Simulation summary

HfV2WO10 (P4), at 10 GPa by HSE06 => theoretical bandgap 2.44 eV
TaZrCoSi2 (No. 12) by LDA => theoretical bandgap 0.00 eV
CsMnSb (P4/nmm) by GW (G0W0 from HSE06) => theoretical bandgap 1.32 eV
C3H6MoN2O6 (No. 11) by HSE06 => theoretical bandgap 4.11 eV
Zn2Al2Te5 (No. 164) by HSE06+D3(BJ) (remark: doubtful) => theoretical bandgap 0.25 eV
Zr3PtS6Se2 (P3m1) by SCAN0 => theoretical bandgap 1.90 eV
HfVCo2B6 (No. 12) by HSE06 => theoretical bandgap 0.00 eV
Sr2ZrTaO6 (Fm-3m) by HSEsol+SOC => theoretical bandgap 0.00 eV